Simulation summary

When a free-standing 2D crystal of rhombohedral BiSbSe<sub>2</sub>Te (R3m) (2 layers thick) is calculated with PBE+D3(BJ), the E<sub>vac</sub> − E<sub>CBM</sub> is 4.72 eV.
We ran DFT-PBE on monoclinic ordered W<sub>0.5</sub>Mo<sub>0.5</sub>O<sub>2</sub> (Cm) (remark: doubtful) and found that its effective mass of electrons is 0.63 m0.
When a neutral O interstitial in BiInO3 (R32) (30-atom cell, from the pure elements) is calculated with DFT-PBEsol (remark: doubtful), the formation enthalpy is 0.78 eV.
When tetragonal ordered Sc<sub>0.5</sub>Al<sub>0.5</sub>N (P4/mmm) is calculated with DFT-r2SCAN (remark: doubtful: it includes the strain energy of another functional's geometry), the E<sub>f</sub> is -1.65 eV/atom.
When Br substituting for Se (site 6 of 7) in TiPt3SSe7 (Pm) (14.3% Br) is calculated with PBE+D3(BJ), the DOS near E<sub>F</sub> (about ±0.4 eV) is 0.378 states/eV per atom.
We ran PET-OMat-S (machine-learned potential) on a neutral silicon vacancy (site 4 of 7) in orthorhombic ordered TaWGe<sub>0.5</sub>Si<sub>3.5</sub> (Imm2) (relative to the pure elements, supercell of 24 atoms) and found that its formation enthalpy is 2.58 eV.
When monoclinic HfSnS<sub>2</sub>Se<sub>2</sub> (C2) is calculated with PBE0, the calculated bandgap energy is 2.72 eV.
We ran DFT-HSE06 on a neutral selenium vacancy (next to 3 Cd and 1 Zn) in trigonal CdZn<sub>2</sub>Se<sub>3</sub> (P3m1) (24-atom simulation cell) and found that its calculated maximum bandgap in the neighbourhood of the Fermi energy is 1.893 eV and its calculated HOMO-LUMO gap is 1.893 eV.
When triclinic TiBrCl<sub>3</sub> (P1) is calculated with PBE+D3(BJ), the TiCl<sub>4</sub>–TiBr<sub>4</sub> mixing energy (C2/c endmembers as reference) is 2.479 meV/atom.
When CuAgCd (Cmcm) is calculated with DFT-PBE (remark: doubtful: the cell and its end members may not have kept one structure), the Cu<sub>2</sub>Cd–Ag<sub>2</sub>Cd mixing energy (P63/mmc endmembers as reference) is 24.96 meV/atom.
When the trigonal CoGe<sub>2</sub>(10-10) surface (P-3m1) (film thickness 7.9 Å) is calculated with DFT-PBE, the DOS near E<sub>F</sub> (about ±0.2 eV) is 0.707 states/eV per atom and the degree of spin polarisation around E<sub>F</sub> is -27.99 %.
When CsKBr2 (R-3m) is calculated with PET-MAD-S 1.6+D3(BJ) (machine-learned potential), the average volume per atom is 40.8 Å^3/atom.
When trigonal ordered MoS<sub>1.75</sub>Se<sub>0.25</sub> (P3m1) is calculated with DFT (LDA) (remark: doubtful: it includes the strain energy of another functional's geometry), the E<sub>f</sub> is -1.04 eV/atom.
When neutral gallium on the selenium site in a sheet of GaSe (36-atom simulation cell) is calculated with DFT-r2SCAN (remark: doubtful), the net magnetic moment of the simulation cell (spin only) is 1 Bohr magnetons.
When a silver-for-palladium substitution in monoclinic PdSeO<sub>4</sub> (C2/c) (x_Ag = 25%) is calculated with DFT-PBE, the net magnetic moment of the simulation cell (spin only) is 1 Bohr magnetons and the largest local spin magnetic moment μ<sub>spin</sub> is 0.394 Bohr magnetons.
We ran DFT-PBE on Cl substituting for Te in InTe (Fm-3m) (1 in 16) and found that its DOS near E<sub>F</sub> (about ±0.4 eV) is 0.475 states/eV per atom.
We ran rVV10 on a free-standing 2D crystal of tetragonal LiSbO<sub>2</sub> (P4mm) (3 layers thick) and found that its harmonic average of the effective mass of holes over crystal directions is 0.726 m0.
When a two-dimensional structure of HfTaS2Te2 (P2/m, monoclinic) (1L) is calculated with rev-vdW-DF2, the DOS near E<sub>F</sub> (about ±0.2 eV) is 0.564 states/eV per atom.
We ran DFT-PBE on neutral indium on the scandium site (site 1 of 4) in monoclinic YSc<sub>4</sub>InN<sub>6</sub> (C2) (36-atom simulation cell) and found that its avg. 1NN radial relaxation around the defect (+ outward, − inward) is 0.064 Å and its maximum host-atom displacement is 0.086 Å.
When the rhombohedral PtFe(10-10) surface (R-3m) (film thickness 5.5 Å) is calculated with SevenNet-0 (machine-learned potential), the surface formation energy is 1.78 J m⁻².
When the rhombohedral ordered YSc<sub>0.5</sub>In<sub>0.5</sub>N<sub>2</sub>(11-20) surface (R-3m) (film thickness 6.7 Å) is calculated with DFT-PBE (remark: doubtful: it includes the strain energy of another functional's geometry), the surface formation energy is 1.83 J m⁻².
We ran PBE+D3(BJ) on Mg3CdF8 (Cmmm) (remark: doubtful: it includes the strain energy of another functional's geometry) and found that its E<sub>f</sub> is -3.11 eV/atom.
We ran DFT-PBE on the trigonal CoCuSn<sub>2</sub>(10-10) surface (P-3m1) (film thickness 6.9 Å) and found that its E<sub>vac</sub> − E<sub>F</sub> is 4.18 eV.
When a (10-10) film of FeSi (about 7 Å thick, with Pb for the outermost Si) is calculated with DFT (LDA), the DOS near E<sub>F</sub> (about ±0.2 eV) is 1.160 states/eV per atom, the degree of spin polarisation around E<sub>F</sub> is -34.79 % and the largest local spin magnetic moment μ<sub>spin</sub> is 1.565 Bohr magnetons.
When a free-standing 2D crystal of ordered Sb<sub>2</sub>Se<sub>1.5</sub>S<sub>1.5</sub> is calculated with DFT-PBE, the VBM depth below vacuum is 5.29 eV.
When a selenium-for-fluorine substitution in cubic CaF<sub>2</sub> (1-in-16 replacement) is calculated with DFT (LDA) (remark: doubtful: it includes the strain energy of another functional's geometry), the substitution energy is 9.00 eV.
When a neutral hafnium vacancy in trigonal HfNbSnS<sub>6</sub> (P3m1) (36-atom simulation cell) is calculated with DFT-r2SCAN, the DOS near E<sub>F</sub> (about ±0.4 eV) is 0.467 states/eV per atom.
We ran DFT-PBE on the trigonal AgCuZn<sub>3</sub>(11-20) surface (P3m1) (film thickness 4.2 Å) and found that its average nearest-neighbor distance is 2.542 Å, its film thickness measured between the outermost atomic centers is 2.681 Å and its min. internuclear distance is 2.479 Å.
We ran vdW-DF-cx on monoclinic Hf<sub>2</sub>ZrTi<sub>3</sub>H<sub>6</sub> (Pm) and found that its average volume per atom is 11.2 Å^3/atom.
We ran PBE+D3(BJ) on a sheet of CdCl2 (R-3m) (4 layers) (remark: doubtful) and found that its harmonic average of the effective mass of holes over crystal directions is 4.818 m0.
When the (010) surface of FeAsCl (Pmn21) (17.2 Å film) is calculated with DFT-PBEsol (remark: doubtful), the VBM depth below vacuum is 4.87 eV.
When a sheet of Bi3SbSe3Te3 (Pm) (2 layers) is calculated with DFT-HSE06, the calculated minimum vertical band gap is 0.760 eV.